Computed values

Q: What does r2SCAN+rVV10 give for the reaction O-BEt2* + NH3 → O-BEt(NH2)* + C2H6 (co-reactant's ligand exchange; following O-H* + BEt3 → O-BEt2* + C2H6; the grafted B is bonded to one O of the surface) on (101) face of α-cristobalite (SiO2) bearing 4.9 single silanols (≡Si–OH) per square nanometre (simulation box cross-sectional area: 1.63 nm2)?
A: The TS imaginary frequency (lower bound) is 844 cm-1.